DFT results

MS0 gives AuAg2S2 (I4/mmm) a DOS within ~0.4 eV of EF of 0.204 states/eV per atom.
r²SCAN gives zinc-blende GaBi a DOS within ~0.4 eV of EF of 0.090 states/eV per atom.
SevenNet-0 (machine-learned potential) gives Li4CaPbP2H2 (#12) (periodic 2/2 multilayer) an enthalpy of formation of -0.51 eV/atom.
HSE06 gives Zr2PdAuGa2 (P-6m2) (1 + 1 superlattice) a DOS within ~0.4 eV of EF of 0.529 states/eV per atom, a Voigt–Reuss–Hill shear modulus of 59.14 GPa, an E_Hill of 154.8 GPa, a largest normal-mode wavenumber at the simulation cell's Brillouin-zone center of 248.7 cm-1, a polycrystalline Poisson's ratio ν (Hill average) of 0.309 and a longitudinal wave velocity of the polycrystalline aggregate of 4.663 km s⁻¹.